According to B3LYP-D4/C-PCM with no outer waters, [Zn(C₃H₂O₄)₂(H₂O)]2− in water (trigonal bipyramidal, singlet, ligand bound by 4 carboxyl O; ligand, in any protonation state: malonate) has a O-H bond length of the most positive H of 0.971 Å, a zero-point energy of 347.4 kJ/mol and a coordination number of Zn of 5.